DFT results

compound & space group & case & method & remark & result \\
\hline
Ta10Ge5Si & I422 & Ga substituting for Ge (9-fold site), 20% Ga & PBEsol & - & average DOS within approximately ±0.4 eV of the Fermi level 0.317 states/eV per atom \\
Sn4As3S & Cmmm, #65 & - & r2SCAN & - & average DOS within approximately ±0.4 eV of the Fermi level 0.400 states/eV per atom \\
VMoNi12In2 & I4/mmm & - & PBEsol & - & average DOS within approximately ±0.4 eV of the Fermi level 0.764 states/eV per atom \\
Ca2AuZn4Si3 & P-4m2, #115 & neutral Si vacancy defect (8-fold site), 30-atom cell & r2SCAN+SOC & - & average DOS within approximately ±0.4 eV of the Fermi level 0.297 states/eV per atom \\
AgSnBi & F-43m, #216 & Au on the Ag site, 25% Au & HSE06 & doubtful & average DOS within approximately ±0.4 eV of the Fermi level 0.352 states/eV per atom \\
ScTi3As2 & I4mm & neutral Sc vacancy, 30-atom cell & PBEsol & - & average DOS within approximately ±0.4 eV of the Fermi level 0.911 states/eV per atom \\
IrB2 & Pmmn & - & HSE06 & - & average DOS within approximately ±0.4 eV of the Fermi level 0.222 states/eV per atom \\
Mn2RuZnN & P4/mmm, #123 & neutral N vacancy defect, 40-atom cell & r2SCAN+rVV10 & - & average DOS within approximately ±0.4 eV of the Fermi level 0.445 states/eV per atom; total magnetization of the cell 0.000 Bohr magnetons; largest local spin magnetic moment μ_spin 3.354 Bohr magnetons \\